MnB2TiO6 (space group R-3, rhombohedral), neutral Li_i center, 40-atom host supercell
functional: HSE
calculated max. energy gap near E_F: 2.388 eV
net magnetic moment of the simulation cell (spin only): 21 μB
maximum local spin moment: 4.458 μB

Ni5Sc4Ca(110) surface (space group P4/mmm, tetragonal), 4.5 Å slab
functional: HSE
work function: 3.0 eV

chalcopyrite GaCuS2 (space group I-42d, tetragonal), Pd_Cu center, 1 out of 8
functional: HSE
net magnetic moment of the simulation cell (spin only): 1 μB
maximum local spin moment: 0.500 μB

Ru2NiB2 (space group P4/mbm), Cu substituting for Ru, 1 in 16
functional: SCAN+rVV10
density of electronic states g(E) within roughly 0.4 eV on either side of the Fermi level: 0.598 states/eV per atom

AlLaGeO5 (space group C2/c, monoclinic), neutral Vac_Ge center, 48-atom host supercell
functional: r²SCAN
average outward displacement of the defect's nearest neighbors: 0.527 Å
largest host-atom relaxation distance: 0.807 Å

Co4ScSb2 (space group P42/mnm, tetragonal)
functional: GGA-PBEsol
atomic volume: 15 A^3/atom

ZnAu2MgBa (space group I-4m2, tetragonal)
functional: PET-OMAD-S (machine-learned potential)
VRH shear modulus G: 18.00 GPa
Young's modulus (Voigt–Reuss–Hill average): 48.84 GPa
second-order elastic constant C11: 72.85 GPa
second-order elastic constant C12: 45.22 GPa
second-order elastic constant C13: 48.37 GPa
second-order elastic constant C33: 85.11 GPa

Hf2CN(001) surface (space group I41/amd, tetragonal), 9.1 Å slab
functional: rev-vdW-DF2
density of electronic states g(E) within roughly 0.2 eV on either side of the Fermi level: 0.166 states/eV per atom

Hf6RuGa2 (space group P-62m), Pb substituting for Ga, 1 in 6
functional: BLYP
density of electronic states g(E) within roughly 0.4 eV on either side of the Fermi level: 0.960 states/eV per atom

Ag6Au2Mn (space group C2/m, monoclinic)
functional: HSE
remark: doubtful: it includes the strain energy of another functional's geometry
enthalpy of formation: -0.1 eV per atom

CdHg2S3 (space group I-4m2), (100) surface, 6.2 Å film
functional: GGA-PBEsol
electron affinity (EA): 4.5 eV

Cu2La2O5 (space group Pbam, orthorhombic), Be_Cu center, 1 out of 8
functional: r²SCAN
cell parameter a: 5.374 Å
lattice parameter b: 10.45 Å
unit-cell parameter c: 3.925 Å
average distance from the dopant site to its 4 nearest neighbors: 1.764 Å
relative variation of the volume per atom: -0.945 %